Computed values

SiGeTe₂I₂ in #2 was studied in HSE06+D3(BJ) (remark: doubtful: it includes the strain energy of another functional's geometry), where its ΔE_mix vs. C2/m SiTeI and C2/m GeTeI equals 0.042 meV per atom.